{"compound": "H2SO4-assisted hydrolysis of the Si–N bond in the silicon nitride cluster model Si(NH2)3-NHSiH3 in aqueous solution", "system": "reactants plus 3 explicit H2O, preformed etchant complex conc. 1 M, associative mechanism", "method": "LC-ωPBE-D3(BJ)/SMD//B3LYP-D4", "remark": "this method missed its lab check; the vibrations don't confirm a saddle", "Gibbs energy of the sixth transition state relative to the separated reactants (H transfer, 25 °C) [kJ/mol]": -92.6}